Computed values

We ran r2SCAN on BaAu5Ga3 [Cmcm] and found that its (ρλ)_max (worst transport axis) is 28.1 ×10⁻¹⁶ Ω m².

When BaPd6Sn4 [P-6m2, no. 187] is calculated with r2SCAN, the (ρλ)_max (worst transport axis) is 30.4 ×10⁻¹⁶ Ω m².

When Zr2NbGe2 [P4/mbm, no. 127] is calculated with r2SCAN, the (ρλ)_max (worst transport axis) is 22.7 ×10⁻¹⁶ Ω m².

We ran r2SCAN on Ti2RhCu [I4/mmm, no. 139] and found that its (ρλ)_max (worst transport axis) is 12.4 ×10⁻¹⁶ Ω m² and its spin polarization of the current is -11 %.